Simulation summary

Compound  Symmetry  Functional  Result
Ba2Ag3AuBi4  P-4m2  r2SCAN+rVV10  absorptive part of the interband relative permittivity at 3 eV 13; absorptive part of the interband relative permittivity at 5 eV 6.4
CaCoGe2  Cmcm, no. 63  r2SCAN  mean Bader effective charge Q_B of Ca 1.40 e; mean Bader effective charge Q_B of Co -0.45 e; mean Bader effective charge Q_B of Ge -0.47 e
CaPdAgZn  R3m, no. 160  r2SCAN  free-carrier plasma energy without interband screening 6.32 eV; smallest eigenvalue of the unscreened plasma frequency tensor 4.86 eV; energy of the lowest-lying plasmon 7.02 eV; −ε_1/ε_2 at 633 nm 1.9; absorptance averaged over the solar spectrum in the opaque limit 27 %; visible transmittance T_vis at a film thickness of 10 nm 56 %
Ba4In3Ge  Pmm2  r2SCAN  distance between the nearest indium and germanium atoms 2.94 Å; nearest-neighbour spacing d(In–In) 2.99 Å; distance between the nearest barium and germanium atoms 3.59 Å; distance between the nearest barium and indium atoms 3.59 Å
Ba3Zn8Ga3  C2/m  r2SCAN  N(E_F) 0.39 per eV per atom
NTe2O7  Pnma, no. 62  r2SCAN+rVV10  avg. Bader vol. (N) 5.2 Å^3; avg. Bader vol. (Te) 17.1 Å^3; avg. Bader vol. (O) 15.0 Å^3
Sr6Mn2RuO12  C2/m, no. 12  r2SCAN+U  net magnetic moment μ 0.2 Bohr magnetons per atom
Gd4GaSbS9  Aea2, no. 41  r2SCAN  paramagnetic Curie–Weiss temperature -9.5 K